formula & case & functional & remark & result \\
\hline
free-standing (100) slab of antipolar orthorhombic (Pbca) HfO2 with 6 cation layers & indexed with a = 10.0 Å, b = 5.2 Å, c = 5.0 Å, coverage of 1 NH3 per 26 Å² on each surface & HSE06 on r²SCAN+rVV10 geometries & not checked against measurements; sensitive to the arrangement of H; the k-mesh can miss a band edge & E_vac − E_VBM averaged over both surfaces 6.12 eV; electron affinity averaged over both surfaces 0.80 eV; calculated band gap (counting any surface states) 5.3 eV \\
freestanding (011)-oriented ZrO2 thin film 8 cation layers thick, cut from the ferroelectric orthorhombic Pca2_1 phase & polar c axis, coverage of 3 H2O per 38 Å² on each face & one-shot HSE06 on r²SCAN+rVV10 orbitals and geometries & not checked against measurements; sensitive to the arrangement of H; the k-mesh can miss a band edge & IP of the P+ surface 5.73 eV; IE of the P⁻ face 7.79 eV; P+ surface electron affinity 1.48 eV; electron affinity (negative polarization face) 3.54 eV; calculated band gap (counting any surface states) 4.2 eV \\
freestanding (011)-oriented Hf0.5Zr0.5O2 thin film 7 cation layers thick, cut from the ferroelectric orthorhombic Pca2_1 phase & P ∥ c, alternating Hf/Zr planes, unpassivated & one-shot HSE06 on r²SCAN+rVV10 orbitals and geometries & not checked against measurements; it may have no barrier to the lower form; only metastable; the k-mesh can miss a band edge & IP of the P+ surface 5.29 eV; IE of the P⁻ face 7.11 eV; P+ surface electron affinity 1.43 eV; electron affinity (negative polarization face) 3.26 eV; calculated band gap (counting any surface states) 3.9 eV \\